DFT results

Calculations on SrCuSn₃ (#107) with MACE-MPA-0 (machine-learned potential) (remark: without LO-TO splitting) yield an ω_max(Γ) of 178 1/cm.
With DFT (LDA), we obtain for VNiSb (#216) (under 2.5 GPa pressure) (remark: without LO-TO splitting) an ω_max(Γ) of 247 1/cm.
With Stillinger-Weber (force field), we obtain for ordered Cd₀.₇₅Hg₀.₂₅Te (#25) (remark: without LO-TO splitting) an ω_max(Γ) of 201 1/cm.
Calculations on MnFe2Al (Fm-3m) (on the lattice of MnFe2Ga) with DFT-r2SCAN (remark: doubtful; without LO-TO splitting) yield an ω_max(Γ) of 321 1/cm.
With DFT-r2SCAN, we obtain for Mg2Pb2SSe3 (P3m1) (remark: without LO-TO splitting) an ω_max(Γ) of 332 1/cm.
With DFT-PBEsol, we obtain for AlVO₄ (aluminum orthovanadate) (#12) (remark: without LO-TO splitting) an ω_max(Γ) of 963 1/cm.
Calculations on La3YSc4Sb4 (I4mm) with PET-MAD-S 1.6 (machine-learned potential) (remark: without LO-TO splitting) yield an ω_max(Γ) of 237 1/cm.
Calculations on LiB (lithium monoboride) (#194) (lattice fixed to that of IrB) with DFT-HSE06 (remark: without LO-TO splitting) yield an ω_max(Γ) of 608 1/cm.
Calculations on LaFeGe₃ (#107) (biaxially strained by -0.75% in the (001) plane) with DFT-HSE06 (remark: without LO-TO splitting) yield an ω_max(Γ) of 316 1/cm.
With DFT-PBEsol, we obtain for BaAs (#187) (lattice fixed to that of BaSb) (remark: without LO-TO splitting) an ω_max(Γ) of 173 1/cm.
With SG4, we obtain for Rb₂KTeH (#123) (uniaxially strained by +1% along [100]) (remark: without LO-TO splitting) an ω_max(Γ) of 681 1/cm.
With DFT-r2SCAN, we obtain for Ba₂Au₃Pb (#25) (lattice fixed to that of Ba₂Au₃Ge) (remark: without LO-TO splitting) an ω_max(Γ) of 158 1/cm.